Crystal; Theory; Remark; Reaction energy with each species adsorbed separately [eV]
dissociation of adsorbed cyclo[C(C(C)(CH3))CHCHC(CO)CHCH] into cyclo[C(C(C)(CH3))CHCHC(C)CHCH]* and O* on Ru(10-11); RPBE//rev-vdW-DF2; not checked against measurements; -0.48
dissociation of adsorbed CH3OH into adsorbed CH2OH and H on Mo(111); optB88-vdW//rev-vdW-DF2; not checked against measurements; -0.28